First-principles data

- amorphous phase of InGaZnO₄ (3 K/ps quench), O atom (bonded to 3 In and 1 Ga at 1.92 to 2.42 Å), defect-free, quenched sample 7: r²SCAN (remark: such values missed their lab check; a learned potential made the glass) ¹⁷O quadrupolar coupling constant C_Q -2.91 MHz, electric field gradient asymmetry parameter 0.31